Computed values

| Formula | Case | Functional | Result |
|---|---|---|---|
| the transition state in the aqueous oxidation of the Ge-Ge bond of Ge(GeH3)3-GeH3 (a cluster model of germanium) by H2O2 with HF | 3 further explicit waters, etchant at 1 mol/L, its parts already together, one-step oxidation; at this point: 2 Ge-O bonds form, Ge-Ge breaks, O-O breaks and H transfer | B3LYP-D4/C-PCM | r(Ge–Ge_leaving) 2.582 angstrom; imaginary frequency (absolute value) 706 cm-1; interatomic distance r(Ge-O) for the developing bond 2.601 angstrom; bond angle between the attacking and departing groups 54 deg |
| the first intermediate in the aqueous cleavage of the Ge-Ge bond of GeH(OH)2-GeH3 (a cluster model of germanium) by NH2O⁻ | 3 further explicit waters, etchant at 1 mol/L, associative path; at this point: adduct | B3LYP-D4/C-PCM | r(Ge–Ge_leaving) 2.439 angstrom |